We ran optB86b-vdW on a bilayer of ZrSSe (S-Zr-Se from the bottom) in AbC AbC stacking (sites lettered from the bottom, anions in capitals) (remark: not checked against measurements; sensitive to the choice of valence shells) and found that its interlayer spacing between the facing atomic planes is 2.956 Å.
When a bilayer of MoSiGeN4 (N-Ge-N-Mo-N-Si-N from the bottom) on MoSi2N4 in AbBcBbA BcCaCcB stacking (sites lettered from the bottom, anions in capitals, strained to a common lattice) is calculated with rev-vdW-DF2 (remark: not checked against measurements), the interlayer spacing between the facing atomic planes is 2.924 Å, the electrostatic potential step (vacuum above minus below) is 698.8 mV, the interlayer shear mode of rigid layers is 17.8 cm-1 and the interlayer breathing mode of rigid layers is 30.7 cm-1.
When an untwisted (0°) GaS bilayer with AbbA BccB interlayer registry (at +2% biaxial strain, sites lettered from the bottom, anions in capitals) is calculated with rev-vdW-DF2 (remark: not checked against measurements), the interlayer spacing between the facing atomic planes is 3.097 Å, the electrostatic potential step (vacuum above minus below) is -11.0 mV, the interlayer shear mode of rigid layers is 16.8 cm-1, the interlayer breathing mode of rigid layers is 30.3 cm-1 and the mean electrostatic potential at the upper layer's atoms minus the lower's is -11.1 mV.
When a bilayer of GaSe-type Ga2SeTe (Te-Ga-Ga-Se from the bottom) on ZrSe2 in AbC AbbA stacking (sites lettered from the bottom, anions in capitals, strained to a common lattice) is calculated with r²SCAN+rVV10 (remark: not checked against measurements; rough, as the gap is nearly or fully closed), the interlayer spacing between the facing atomic planes is 3.303 Å, the electrostatic potential step (vacuum above minus below) is -200.3 mV, the interlayer shear mode of rigid layers is 14.4 cm-1, the interlayer breathing mode of rigid layers is 26.8 cm-1 and the electron transfer from the lower layer to the upper is -3.54 ×10¹² cm⁻².
When a bilayer of WSiGeN4 (N-Ge-N-W-N-Si-N from the bottom) on MoSi2N4 in AbBcBbA BcCaCcB stacking (sites lettered from the bottom, anions in capitals, strained to a common lattice) is calculated with rev-vdW-DF2 (remark: not checked against measurements), the interlayer spacing between the facing atomic planes is 2.925 Å, the electrostatic potential step (vacuum above minus below) is 679.6 mV, the interlayer shear mode of rigid layers is 16.8 cm-1 and the interlayer breathing mode of rigid layers is 28.9 cm-1.
We ran optB86b-vdW on a bilayer of GaSe-type In2SeTe (Te-In-In-Se from the bottom) on GaSe-type In2SeTe (Se-In-In-Te from the bottom) in AbbA BaaB stacking (sites lettered from the bottom, anions in capitals) (remark: not checked against measurements; sensitive to the choice of valence shells) and found that its interlayer spacing between the facing atomic planes is 3.303 Å.
When ZrSSe (S-Zr-Se from the top) on HfSe₂ in the AbC AbC stacking (sites lettered from the bottom, anions in capitals, strained to a common lattice) is calculated with LDA (remark: not checked against measurements; rough, as the gap is nearly or fully closed), the interlayer spacing between the facing atomic planes is 2.823 Å, the electrostatic potential step (vacuum above minus below) is 2.9 mV, the interlayer shear mode of rigid layers is 20.7 cm-1 and the interlayer breathing mode of rigid layers is 37.5 cm-1.
When an antiparallel bilayer of Bi2Te3 in AbCaB CbAcB stacking (sites lettered from the bottom, anions in capitals) is calculated with optB86b-vdW (remark: not checked against measurements; sensitive to the choice of valence shells), the interlayer spacing between the facing atomic planes is 2.902 Å.